DFT-r2SCAN run on MnCo₃Si₄(11-20) (space group R3, no. 146) finished: surface energy per unit area = 2.06 J/m2
Eliashberg theory (on r²SCAN's linear response, with PBEsol's spin-orbit correction) run on C49 hafnium disilicide (space group Cmcm, no. 63) finished: γ (r2SCAN, with SOC correction if any) = 1.95 mJ/(mol K²), anisotropic Migdal–Eliashberg critical temperature T_c (r²SCAN, SOC-corrected where applicable) = 0.0 K, r2SCAN electron-phonon coupling constant λ including any spin-orbit correction = 0.26, T_c from the isotropic Eliashberg equations using r2SCAN with any SOC correction applied = 0.0 K, λ⟨ω²⟩ = 232 meV², ω_log (r2SCAN, with any SOC correction) = 23.7 meV
strained cells' levels (r²SCAN, without spin-orbit coupling) run on rock salt scandium nitride finished: valence-band deformation potential = 3.1 eV
DFT-r2SCAN run on CaPdGe (space group Imm2, no. 44) finished: formation energy per atom = -0.84 eV per atom